{"compound": "interstitial B at the Al₃Sc(111)/N-terminated TiN(111) coincidence interface", "system": "1 solute per 0.87 nm², 1:4 surface unit cell match, twist angle 0°, TiN strain -3.4% and -3.4%", "method": "PBEsol", "remark": "not checked against measurements; an idealized interface, with no sites tried inside the TiN", "segregation energy of the most favorable segregation site, with respect to an interstitial site in bulk Al₃Sc (negative for binding) [eV]": 0.14}
{"compound": "interstitial F at the Σ5 (310)[001] symmetric tilt grain boundary in L12 Al₃Sc", "system": "solute concentration at the boundary of 1 atom/1.06 nm²", "method": "r²SCAN", "remark": "not checked against measurements", "segregation energy of the most favorable segregation site, with respect to an interstitial site in bulk Al₃Sc (negative for binding) [eV]": -1.47}